Calculated properties

Q: What does r²SCAN give for the tetragonal MnGa3 (100) surface [P42/mnm] (terminated by a half layer of Ga over Mn)?
A: The isotropic surface stress f (tensile positive) is 0.6 N/m.

Task: estimate the r²SCAN result for the (10-10) surface of CaAuSb [P63mc] (ending in half a plane of Ca over AuSb).
Answer: isotropic surface stress f (tensile positive) -0.6 N/m

Task: estimate the r²SCAN result for the monoclinic HfZr2C3 (10-1) surface [C2/m] (terminated by HfZr2C3 over HfZr2C3).
Answer: isotropic surface stress f (tensile positive) 3.0 N/m

Task: estimate the r²SCAN result for the orthorhombic AlVMoO7 (410) surface [Pnma] (terminated by O over O and 2 O).
Answer: isotropic surface stress f (tensile positive) 0.7 N/m

Q: What does r²SCAN give for the hP16-WB3 (0001) surface (terminated by a half layer of W over 3 B)?
A: The isotropic surface stress f (tensile positive) is 0.7 N/m.

Task: estimate the r²SCAN result for the 6H-Ba3YIr2O9 (0001) surface (terminated by a half layer of Y over BaO3).
Answer: isotropic surface stress f (tensile positive) 0.0 N/m

Q: What does r²SCAN give for the lacunar spinel GeV4S8 (210) surface (terminated by S (out of VS) over S (out of 3 S), V, 2 S (out of 3 S), V (out of VS) and Ge)?
A: The isotropic surface stress f (tensile positive) is 0.7 N/m.

Q: What does r²SCAN give for the (103) surface of NdCo2B2 [I4/mmm] (ending in Co over NdB2)?
A: The isotropic surface stress f (tensile positive) is 1.1 N/m.